1. monoclinic Sb$_4$Te$_4$SeS (No. 10): r2SCAN+rVV10 calculated smallest direct gap 0.214 eV
2. orthorhombic In$_3$GaAs$_2$P$_2$ (No. 25): HISS volume per atom 25.1 Å3/atom
3. wurtzite silicon carbide, +4.5% shear strain between [1-100] and [11-20]: r2SCAN mean NN distance 1.868 Å, smallest first-neighbour distance of silicon 1.868 Å, longest Si bond length in the first coordination shell 1.899 Å
4. Fe3Si (Fm-3m), -2.4% uniaxial strain along [110]: r2SCAN lowest ω$_{opt}$(Γ) (< 0 if imaginary) 234.7 cm-1
5. tetragonal GaAl$_2$As$_3$ (No. 119): LDA calculated VBM–CBM gap 1.25 eV
6. hexagonal RbKHgP (No. 186), on the lattice of RbKNaP: HISS calculated VBM–CBM gap 0.00 eV
7. GaAl3P3Sb (Pmm2): PET-OMAD-S (machine-learned potential) enthalpy of formation -0.37 eV atom⁻¹
8. orthorhombic Na$_2$PdPtP$_2$S$_8$ (No. 69): r2SCAN relative permittivity ε$_r$ (electronic contribution, averaged over directions) 5.097, n$_{avg}$ (long-wavelength limit, mean over directions) 2.258
9. YZnPO (R-3m): PBEsol volume per atom 16.0 Å3/atom
10. trigonal Cd$_5$ZnS$_5$Se (No. 156): GW (G0W0@r2SCAN) calculated VBM–CBM gap 2.24 eV
11. trigonal VCr$_2$S$_6$ (No. 162): r2SCAN+SOC DOS within ~0.4 eV of E$_F$ 0.467 states/eV per atom, largest local spin magnetic moment μ$_{spin}$ 2.745 μ_B, maximum magnitude of the site-projected orbital moment 0.029 μ_B
12. Y3AsBi2 (P-3m1): PBEsol compression modulus 67 GPa
13. Ta2Nb4Mo3W3 (I4/mmm): HSE06 calculated VBM–CBM gap 0.00 eV
14. orthorhombic K$_4$SiGeP$_4$ (No. 23): PBEsol volume per atom 27.2 Å3/atom
15. orthorhombic SrGaAlTe$_2$S$_2$ (No. 30): PBEsol (remark: doubtful) hole effective mass (harmonic mean over directions) 1.233 m_e
16. WMo3C4 (Pmm2): AM05 DOS within ~0.2 eV of E$_F$ 0.201 states/eV per atom